{"compound": "CdC2O4", "space_group": "P21/c", "system": "P substituting for C, 1 in 8", "method": "WC", "net spin moment of the cell [μB]": 1, "largest spin moment on one atom [μB]": 0.318}
{"compound": "barium pyrovanadate (Ba2V2O7)", "space_group": "#12", "system": "Y_Ba center, 16.7% Y", "method": "r2SCAN+D3(BJ)-ATM", "net spin moment of the cell [μB]": 1, "largest spin moment on one atom [μB]": 0.192}
{"compound": "Bi2Ni2HfMg", "space_group": "#43", "system": "Hf_i[0] center, 24-atom cell", "method": "r²SCAN", "remark": "doubtful: the moment doesn't fit the electron count, so bands are partly filled on this k-mesh", "net spin moment of the cell [μB]": 1.824, "largest spin moment on one atom [μB]": 0.544}
{"compound": "AlGa3Sb4", "space_group": "#20", "system": "Ga_Sb[0] center (next to 2 Al and 2 Ga), 32-atom cell", "method": "DFT-LDA", "remark": "doubtful", "net spin moment of the cell [μB]": 0.000, "largest spin moment on one atom [μB]": 0.000}
{"compound": "chalcopyrite magnesium silicon arsenide", "system": "Sn_As center, 12.5% Sn", "method": "LAK", "net spin moment of the cell [μB]": 1, "largest spin moment on one atom [μB]": 0.427}
{"compound": "VMgO3", "space_group": "#63", "system": "In_V center, 1 in 6", "method": "GGA-PBEsol", "net spin moment of the cell [μB]": 4, "largest spin moment on one atom [μB]": 0.669}
{"compound": "copper(II) selenate (CuSeO4)", "space_group": "#2", "system": "H_O center (site 2 of 4), 1 in 24", "method": "r2SCAN+D4", "net spin moment of the cell [μB]": 5, "largest spin moment on one atom [μB]": 0.706}
{"compound": "manganese(II) tungstate (MnWO4)", "space_group": "#63", "system": "H_i[0] center, 36-atom cell", "method": "mTASK", "remark": "not the ground state", "net spin moment of the cell [μB]": 29, "largest spin moment on one atom [μB]": 4.694}
{"compound": "Al4In3As5Sb2", "space_group": "#8", "system": "Pb_In center (site 2 of 3), 1 in 9", "method": "HSE", "remark": "doubtful", "net spin moment of the cell [μB]": 0.500, "largest spin moment on one atom [μB]": 0.066}
{"compound": "ZrBr2I2", "space_group": "P-1", "system": "neutral Br vacancy, 30-atom cell", "method": "vdW-DF2", "net spin moment of the cell [μB]": 1, "largest spin moment on one atom [μB]": 0.335}
{"compound": "LiCsI2", "space_group": "#71", "system": "V_Cs[0] center, 32-atom cell", "method": "MS-B86bl", "net spin moment of the cell [μB]": 0.998, "largest spin moment on one atom [μB]": 0.102}
{"compound": "KTaO3", "space_group": "Pm-3m", "system": "Co substituting for Ta, 1 in 8", "method": "PBEsol+SOC", "remark": "doubtful: the moment doesn't fit the electron count, so bands are partly filled on this k-mesh", "net spin moment of the cell [μB]": 3.09, "largest spin moment on one atom [μB]": 1.822, "largest orbital moment on one atom, in size [μB]": 0.076}
{"compound": "HfCrCN", "space_group": "#8", "system": "vanadium replacing Cr, 1 in 8", "method": "r²SCAN", "remark": "doubtful: the moment doesn't fit the electron count, so bands are partly filled on this k-mesh", "net spin moment of the cell [μB]": 1.188, "largest spin moment on one atom [μB]": 2.393}
{"compound": "stannite copper cadmium germanium selenide", "system": "Fe_Cu center, 1 in 8", "method": "r²SCAN", "net spin moment of the cell [μB]": 3.074, "largest spin moment on one atom [μB]": 2.961}
{"compound": "BaMgLa2O5", "space_group": "Immm", "system": "neutral Ba vacancy, 45-atom cell", "method": "GGA-PBEsol", "net spin moment of the cell [μB]": 2, "largest spin moment on one atom [μB]": 0.108}
{"compound": "AlInPSb", "space_group": "#25", "system": "Cd_In center (site 3 of 3), 1 in 6", "method": "r²SCAN", "remark": "doubtful", "net spin moment of the cell [μB]": 0.320, "largest spin moment on one atom [μB]": 0.058}
{"compound": "Al2ScN3", "space_group": "#187", "system": "V_Al[0] center (site 3 of 3), 48-atom cell", "method": "r2SCAN+D3(BJ)", "remark": "doubtful: the moment doesn't fit the electron count, so bands are partly filled on this k-mesh", "net spin moment of the cell [μB]": 2.541, "largest spin moment on one atom [μB]": 0.485}
{"compound": "copper antimony disulfide (CuSbS2)", "space_group": "#2", "system": "Ni_Cu center (2-fold site), 1 in 8", "method": "r²SCAN", "net spin moment of the cell [μB]": 1, "largest spin moment on one atom [μB]": 0.803}
{"compound": "hexagonal GaInO3", "system": "Ni_In center, 1 in 6", "method": "GGA-PBEsol", "net spin moment of the cell [μB]": 1, "largest spin moment on one atom [μB]": 0.744}
{"compound": "InGa2As3", "space_group": "Pmm2", "system": "neutral As-on-In antisite, 24-atom cell", "method": "DFT-LDA", "net spin moment of the cell [μB]": 0.000, "largest spin moment on one atom [μB]": 0.000}
{"compound": "Al4Ga4N7P", "space_group": "#8", "system": "V_Ga[0] center (site 2 of 4), 32-atom cell", "method": "r²SCAN", "remark": "doubtful: the moment doesn't fit the electron count, so bands are partly filled on this k-mesh", "net spin moment of the cell [μB]": 2, "largest spin moment on one atom [μB]": 0.524}
{"compound": "ZnPdF6", "space_group": "#148", "system": "Ga_Zn center, 1 in 4", "method": "mBJ", "net spin moment of the cell [μB]": 1, "largest spin moment on one atom [μB]": 0.284}
{"compound": "TiMnSc2O6", "space_group": "#146", "system": "Bi_Ti center, 1 in 4", "method": "r²SCAN", "net spin moment of the cell [μB]": 19, "largest spin moment on one atom [μB]": 4.206}
{"compound": "ZnMg5N4", "space_group": "#59", "system": "Si_N center (6-fold site), 1 in 16", "method": "TASK", "net spin moment of the cell [μB]": 0.974, "largest spin moment on one atom [μB]": 0.200}